Computed values

- PtCu2Al6 [Immm]: r2SCAN N_5d(EF) of Pt in states/(eV·Pt atom) 0.15, N_3d(EF) of Cu in states/(eV·Cu atom) 0.059, N_3p(EF) of Al in states/(eV·Al atom) 0.34
- orthorhombic NbV₂C [No. 63]: r2SCAN N_4d(EF) of Nb in states/(eV·Nb atom) 0.34, N_3d(EF) of V in states/(eV·V atom) 0.61, N_2p(EF) of C in states/(eV·C atom) 0.043
- monoclinic CuIn₂Se₂S₂ [No. 5]: r2SCAN+rVV10 N_3d(EF) of Cu in states/(eV·Cu atom) 1.28, N_5s(EF) of In in states/(eV·In atom) 0.012, N_5p(EF) of In in states/(eV·In atom) 0.055, N_4p(EF) of Se in states/(eV·Se atom) 1.01, N_3p(EF) of S in states/(eV·S atom) 0.59
- Ti2Ni3Zn2 [R-3m]: r2SCAN N_3d(EF) of Ti in states/(eV·Ti atom) 0.78, N_3d(EF) of Ni in states/(eV·Ni atom) 0.35, N_3d(EF) of Zn in states/(eV·Zn atom) 0.006
- NiRu4P3 [P63mc]: r2SCAN N_3d(EF) of Ni in states/(eV·Ni atom) 0.21, N_4d(EF) of Ru in states/(eV·Ru atom) 0.58, N_3p(EF) of P in states/(eV·P atom) 0.11
- tetragonal SmRu₂Ge₂ [No. 139]: r2SCAN N_5d(EF) of Sm in states/(eV·Sm atom) 0.52, N_4d(EF) of Ru in states/(eV·Ru atom) 0.54, N_4s(EF) of Ge in states/(eV·Ge atom) 0.027, N_4p(EF) of Ge in states/(eV·Ge atom) 0.16
- Ba4Ta3VO12 [Im-3m]: r2SCAN+U N_5d(EF) of Ba in states/(eV·Ba atom) 0.034, N_5d(EF) of Ta in states/(eV·Ta atom) 0.71, N_3d(EF) of V in states/(eV·V atom) 0.086, N_2p(EF) of O in states/(eV·O atom) 0.037
- tetragonal SrHfPt₂ [No. 123]: r2SCAN N_4d(EF) of Sr in states/(eV·Sr atom) 0.41, N_5d(EF) of Hf in states/(eV·Hf atom) 0.74, N_5d(EF) of Pt in states/(eV·Pt atom) 0.18